Simulation summary

## molybdenum diphosphide [Fd-3m, no. 227]
PET-MAD-S 1.6 (machine-learned potential) results
lowest optical phonon at the zone centre (negative if imaginary): -65.17 cm⁻¹

## BaFCl [P4/nmm, no. 129], using the EuFCl cell parameters
DFT (r2SCAN) results
lowest optical phonon at the zone centre (negative if imaginary): 87.32 cm⁻¹